Simulation summary

Crystal & Functional & Remark & Upper bound on log10(k∞/s⁻¹) at 200 °C & Upper bound on log10(k∞/s⁻¹) at 300 °C & Upper bound on log10(k∞/s⁻¹) at 400 °C \\
\hline
gas-phase reaction ZrBr(OMe)3 → ZrBr(OMe)2 + OMe & a collision-limit estimate on PBE0-D3(BJ) & not checked against measurements & -30.8 & -22.0 & -15.8 \\